[hybrid DFT (HSE06)] wurtzite-derived Mg2SbN3: theoretical smallest direct gap = 2.764 eV
[HISS] monoclinic TiGeN2O(010) surface (Cc, monoclinic), film thickness 12.0 Å: theoretical smallest direct gap = 3.792 eV